Calculated properties

We ran r²SCAN on V8Ga in I4/mmm and found that its shear modulus of elasticity is 50 GPa and its E is 135 GPa.